Computed values

Task: estimate the HSE06+BSE result for C$_{5}$N$_{4}$ (#161) (under biaxial strain of +2% in the (11$\bar{2}$0) plane).
Answer: binding energy of the lowest direct exciton 3.420 eV, energy of the lowest bright exciton 5.422 eV, onset of strong absorption (10 per μm) 5.304 eV, reflectance at 589 nm 5.951 % and refractive index at 589 nm 1.645